{"formula": "Al", "sg": "Fm-3m", "case": "randomly placed interstitial H atoms, 12.0 per 100 lattice sites, atoms at rest, averaged over directions", "xc": "LDA + Kubo-Greenwood on PBEsol geometries", "remark": "not checked against measurements", "ρ0 [μΩ cm]": 7.1, "ρ_res/c (c = defect concentration) [μΩ cm per % of sites]": 0.59}
{"formula": "Al₄Ca", "sg": "#139", "case": "randomly distributed Al vacancies, Al-site fraction 8%, overall site fraction 6.0/100, no phonons, direction-averaged", "xc": "LDA + Kubo-Greenwood on PBEsol geometries", "remark": "not checked against measurements; the lattice partly rebuilt itself on relaxing; a cell changed shape, which a film might not allow", "ρ0 [μΩ cm]": 59.9, "ρ_res/c (c = defect concentration) [μΩ cm per % of sites]": 10}
{"formula": "NiSi (nickel monosilicide)", "sg": "#62", "case": "random distribution of interstitial carbon, 3.1 per 100 host sites, initial site from a DFT search, static lattice, directionally averaged", "xc": "LDA + Kubo-Greenwood on PBEsol geometries", "remark": "not checked against measurements; the interstitials may not be on their most stable site; another site could change it twofold or more", "ρ0 [μΩ cm]": 72.0, "ρ_res/c (c = defect concentration) [μΩ cm per % of sites]": 23}
{"formula": "TaSi₂ (tantalum disilicide)", "sg": "#180", "case": "random distribution of Si on the Ta sublattice, Ta-site fraction 10%, overall site fraction 3.2/100, no phonons, direction-averaged", "xc": "PBEsol + Kubo-Greenwood", "remark": "not checked against measurements; many defects may have changed form on relaxing", "ρ0 [μΩ cm]": 145, "ρ_res/c (c = defect concentration) [μΩ cm per % of sites]": 46}
{"formula": "HfN (hafnium(III) nitride)", "sg": "#225", "case": "randomly distributed N vacancies, N-site fraction 24%, overall site fraction 12.0/100, no phonons, direction-averaged", "xc": "LDA + Kubo-Greenwood on PBEsol geometries", "remark": "not checked against measurements", "ρ0 [μΩ cm]": 132, "ρ_res/c (c = defect concentration) [μΩ cm per % of sites]": 11}
{"formula": "CuAl₂ (copper dialuminide)", "sg": "#140", "case": "randomly distributed Al vacancies, Al-site fraction 18%, overall site fraction 11.9/100, no phonons, direction-averaged", "xc": "LDA + Kubo-Greenwood on PBEsol geometries", "remark": "not checked against measurements; the lattice partly rebuilt itself on relaxing; a cell changed shape, which a film might not allow", "ρ0 [μΩ cm]": 37.8, "ρ_res/c (c = defect concentration) [μΩ cm per % of sites]": 3.2}
{"formula": "Rh (elemental rhodium)", "sg": "#225", "case": "random distribution of interstitial hydrogen, 12.0 defects per 100 lattice sites, static lattice, directionally averaged", "xc": "r²SCAN + Kubo-Greenwood on PBEsol geometries", "remark": "not checked against measurements; the extrapolation to zero broadening is over 20% unsure", "ρ0 [μΩ cm]": 2.1, "ρ_res/c (c = defect concentration) [μΩ cm per % of sites]": 0.17}
{"formula": "IrAl", "sg": "#221", "case": "random distribution of interstitial hydrogen, 2.8 defects per 100 lattice sites, static lattice, directionally averaged", "xc": "PBEsol + Kubo-Greenwood", "remark": "not checked against measurements; over 15% unsure, as the sampled cells differ; the extrapolation to zero broadening is over 20% unsure; spin-orbit coupling, which is left out, would probably raise it", "ρ0 [μΩ cm]": 20.9, "ρ_res/c (c = defect concentration) [μΩ cm per % of sites]": 7.4}
{"formula": "TiSi2", "sg": "Fddd", "case": "randomly placed Si atoms on Ti sites, 11.9 per 100 lattice sites, or 36% of the Ti sites, atoms at rest, averaged over directions", "xc": "PBEsol + Kubo-Greenwood", "remark": "not checked against measurements; the lattice partly rebuilt itself on relaxing; a cell changed shape, which a film might not allow; not fully relaxed", "ρ0 [μΩ cm]": 122, "ρ_res/c (c = defect concentration) [μΩ cm per % of sites]": 10}
{"formula": "RhSi (rhodium monosilicide)", "sg": "#62", "case": "chemical (antisite) disorder, direction-averaged, atomic motion neglected, long-range order 0.90, ordered limit 1, random limit 0", "xc": "LDA + Kubo-Greenwood on PBEsol geometries", "remark": "not checked against measurements; the host has few or slow carriers, so it may be off severalfold; a cell changed shape, which a film might not allow", "ρ0 [μΩ cm]": 238}
{"formula": "W₂N (ditungsten nitride)", "sg": "#141", "case": "random distribution of Si on the W sublattice, W-site fraction 5%, overall site fraction 3.1/100, no phonons, direction-averaged", "xc": "LDA + Kubo-Greenwood on PBEsol geometries", "remark": "not checked against measurements; many defects may have changed form on relaxing", "ρ0 [μΩ cm]": 74.1, "ρ_res/c (c = defect concentration) [μΩ cm per % of sites]": 24}
{"formula": "TaC (tantalum(IV) carbide)", "sg": "#225", "case": "random distribution of H on the C sublattice, C-site fraction 6%, overall site fraction 2.9/100, no phonons, direction-averaged", "xc": "LDA + Kubo-Greenwood on PBEsol geometries", "remark": "not checked against measurements", "ρ0 [μΩ cm]": 32.7, "ρ_res/c (c = defect concentration) [μΩ cm per % of sites]": 11}
{"formula": "Ni₂Si (dinickel silicide)", "sg": "#62", "case": "randomly distributed Si vacancies, Si-site fraction 9%, overall site fraction 3.1/100, no phonons, direction-averaged", "xc": "LDA + Kubo-Greenwood on PBEsol geometries", "remark": "not checked against measurements; the extrapolation to zero broadening is over 20% unsure", "ρ0 [μΩ cm]": 60.5, "ρ_res/c (c = defect concentration) [μΩ cm per % of sites]": 19}
{"formula": "ZrN", "sg": "Fm-3m", "case": "randomly placed C atoms on N sites, 2.9 per 100 lattice sites, or 6% of the N sites, atoms at rest, averaged over directions", "xc": "r²SCAN + Kubo-Greenwood on PBEsol geometries", "remark": "not checked against measurements", "ρ0 [μΩ cm]": 2.0, "ρ_res/c (c = defect concentration) [μΩ cm per % of sites]": 0.69}
{"formula": "YAl", "sg": "Cmcm", "case": "randomly placed Y atoms on Al sites, 6.2 per 100 lattice sites, or 12% of the Al sites, atoms at rest, averaged over directions", "xc": "LDA + Kubo-Greenwood on PBEsol geometries", "remark": "not checked against measurements; even the perfect host changes shape in PBEsol, so it may not keep this structure; a cell changed shape, which a film might not allow", "ρ0 [μΩ cm]": 151, "ρ_res/c (c = defect concentration) [μΩ cm per % of sites]": 24}
{"formula": "TaN", "sg": "P-6m2", "case": "randomly placed Al atoms on Ta sites, 2.9 per 100 lattice sites, or 6% of the Ta sites, atoms at rest, averaged over directions", "xc": "LDA + Kubo-Greenwood on PBEsol geometries", "remark": "not checked against measurements; over 15% unsure, as the sampled cells differ; unreliable and perhaps mostly an artifact, as the method gives even the perfect crystal a sizable resistivity; the host has few or slow carriers, so it may be off severalfold", "ρ0 [μΩ cm]": 401, "ρ_res/c (c = defect concentration) [μΩ cm per % of sites]": 140}